| Formula | Symmetry | System | Theory | Remark | Isotropic ⁷⁵As hyperfine coupling a [MHz] | Axial ⁷⁵As hyperfine coupling b (A∥ = a + 2b) [MHz] |
|---|---|---|---|---|---|---|
| zinc-blende GaAs | F-43m | Zr on Ga's site, charge 0, spin 1/2, about D2 symmetry, nucleus: As with 4 Ga at 2.44 to 2.45 Å, 6.22 Å from the atom with the most spin, mean of 4 alike | PBEsol on HSE06 geometries | the isotropic part lacks core polarization; in a test radical the isotropic part was over 25% off the all-electron value | 11.9 | 1.14 |